| Formula | Symmetry | System | Functional | Remark | Result |
|---|---|---|---|---|---|
| AgCuGeTe$_4$Zn | I$\bar{4}$ | - | DFT-HSE06 | - | calculated band gap 0.36 eV |
| CdZnTe2 | P-4m2 | - | DFT-r2SCAN | - | shear modulus 18 GPa; Young's modulus 49 GPa |
| cubic CoO | Fm$\bar{3}$m | start: r²SCAN | spin-polarised G0W0@r2SCAN (with r2SCAN+U's spin-orbit coupling added) | - | band gap by G0W0 from r2SCAN with spin-orbit coupling 2.01 eV; splitting of the conduction edge between the spins by G0W0 from r2SCAN with spin-orbit coupling 0.00 eV; margin from the conduction edge up to the lowest empty d level by G0W0 from r2SCAN with spin-orbit coupling 0.00 eV |
| CoPd$_2$Si | Pnma | (010)-oriented surface | DFT-r2SCAN | - | work function 4.29 eV |
| CsO$_3$P | Pma2 | - | r2SCAN0 | - | net moment 0.00 μB/atom |
| NiPdSi | P4/nmm | - | DFT-r2SCAN | - | density 8.51 g/cm³; energy above competing phases -42 meV/atom; cohesive energy 5.12 eV/atom; states at Fermi level 0.13 per eV per atom |
| Ba$_4$O$_{12}$Ru$_3$ | R$\bar{3}$m | - | DFT-r2SCAN | the magnetic order is undecided | net moment 0.11 μB/atom |
| Cr$_5$S$_8$ | C2/m | - | DFT-r2SCAN | - | density 3.80 g/cm³; energy above competing phases 29 meV/atom; cohesive energy 4.13 eV/atom; states at Fermi level 0.20 per eV per atom |